DFT results

[DFT-r2SCAN] Sc3PdO (Cmcm): average volume per atom = 16.5 Å³/atom
[DFT-r2SCAN] CoSeS (Pmn21): average volume per atom = 15.9 Å³/atom